First-principles data

| formula | symmetry | method | remark | result |
|---|---|---|---|---|
| La2IrGa8 | P4/mmm | r²SCAN | - | bandgap calculated with spin–orbit coupling (SOC) 0.00 eV |
| Au2SnAs | R-3m | r²SCAN | - | orbital-resolved DOS at E_F for Au 5d (eV⁻¹ per Au atom) 0.13; orbital-resolved DOS at E_F for Sn 5s (eV⁻¹ per Sn atom) 0.071; orbital-resolved DOS at E_F for Sn 5p (eV⁻¹ per Sn atom) 0.40; orbital-resolved DOS at E_F for As 4s (eV⁻¹ per As atom) 0.015; orbital-resolved DOS at E_F for As 4p (eV⁻¹ per As atom) 0.75 |
| CaVSeO6 | P-31c | r²SCAN | - | ΔE_f -2.0 eV/atom |
| SrInSn2 | P4/mmm | r²SCAN | metallic, and in good metals electrons carry most of the heat | bulk-to-shear modulus ratio 2.00; v_l 3.29 km/s; transverse acoustic velocity 1.80 km/s; mean acoustic wave velocity 2.01 km/s; Θ_D 194 K; minimum lattice thermal conductivity 0.40 W m-1 K-1 |